Crystal  Symmetry  Case  Method  Result
CuSbTe  P-3m1  (11-23) surface plane  r2SCAN  WF 4.84 eV
TaNiGe  Pnma  -  r2SCAN  magnetization M 0.00 Bohr magnetons per atom
Ag15Pd  P-6m2  -  r²SCAN+rVV10  cell volume per atom 16.8 Å³/atom
Al11AuTi4  I4/mmm  (111) surface plane  r2SCAN  surface energy γ 1.36 J/m²